[r2SCAN+rVV10] CdInTeI (R3m): volume = 37 Å³/atom